Simulation summary

crystal	space group	system	functional	remark	result
Sc7Rh2Se2	-	(010) film, about 14 Å thick (on the ordered crystal's own axes), with Co for the outermost Rh	HSE06	-	magnetic moment per atom 0.08 Bohr magnetons per atom
Bi4Sb2SeTe8	-	silicon atom occupying an antimony lattice site (Si_Sb) in a sheet, 1 out of 4	PBEsol	-	a-axis length 4.272 Å; length of lattice vector b 11.27 Å; vertical distance between the top and bottom atoms 7.389 Å; ⟨dNN⟩ (dopant site, 6-fold coordination) 2.875 Å; per-atom area change ΔA/A0 -1.100 %
Y2CSe	P6_3/mmc, no. 194	-	HSE06	-	calculated widest gap in the density of states around EF 0.504 eV; calculated energy gap between occupied and unoccupied states 0.504 eV
Zr3FeAl3Si2	P31m, no. 157	neutral iron antisite on the zirconium site (Fe_Zr), 27-atom cell, chemical potentials of the pure elements	HSE06	doubtful: it includes the strain energy of another functional's geometry	defect formation energy 1.16 eV